In2GaAlN4 (indium gallium aluminum nitride) (Amm2, #38)
functional: AK13
median energy of the optical transitions: 7.226 eV

ZrPtSSe3 (Pm, #6)
functional: RS-DDH
theoretical smallest direct gap: 0.969 eV

AlInB8P6Sb4 (Pm)
functional: rSCAN
theoretical band gap: 0.33 eV

MgSbAlTe4 (I-4, #82)
functional: PBE0
theoretical smallest direct gap: 1.735 eV

CaPdAs (P-6m2)
functional: RPA@r2SCAN
energy of formation: -0.97 eV per atom

Sr4MgS5 (strontium magnesium sulfide) (I4/mmm, #139)
functional: MACE-MPA-0 (machine-learned potential)
energy of formation: -1.93 eV per atom

Co-Al compound CoAl2 (Fddd, #70)
functional: MACE-MPA-0 (machine-learned potential)
energy of formation: -0.44 eV per atom

Co-Cu-Ni compound Co2Cu5Ni5 (C2/m, #12), +1.5% biaxial strain parallel to (001)
functional: DFT-PBEsol
volume: 10.9 Å³ per atom